DFT results

With ωB97X-D3(BJ), we obtain for gaseous SeO2Br2⁺ (doublet, cation of: dibromodioxoselenium) (remark: the ion is at best metastable) a ∠(Br–Se–O)_max of 118 deg and an O–Se–O angle of 117 deg.